Calculated properties

- Bi2GeSe2Te2 (space group R-3m, #166): vdW-DF-cx (remark: doubtful: it includes the strain energy of another functional's geometry) formation energy per atom -0.06 eV atom⁻¹
- palladium monosilicide (PdSi) (space group P4/nmm, #129): DFT (PBE) mean density of states in a window of roughly ±0.2 eV centred on E_F 0.257 states/eV per atom, average v_F 6.995 10⁵ m/s
- FeCo (space group R-3m): DFT (PBEsol) (remark: doubtful) mean density of states in a window of roughly ±0.2 eV centred on E_F 1.115 states/eV per atom, DOS spin polarization near E_F -54.35 %
- ordered Cd0.25Hg0.25Zn0.5S (space group P3m1, #156), (0001)-plane biaxial strain: -2%: DFT (PBE) (remark: without LO-TO splitting) highest optical phonon frequency at Γ 327 cm⁻¹